First-principles data

| Crystal | Space group | Case | Theory | Remark | Quadrupole coupling eQVzz/h of ⁹¹Zr [MHz] |
|---|---|---|---|---|---|
| monoclinic ZrO2 | P21/c | Cl on O's site, charge 0, spin 1/2, on the O site with 3 Zr at a mean 2.09 Å, about C1 symmetry, nucleus: Zr with 7 O at 2.06 to 2.28 Å, 3.12 Å from the atom with the most spin | PBEsol on HSE06 geometries | not checked against measurements | -8.65 |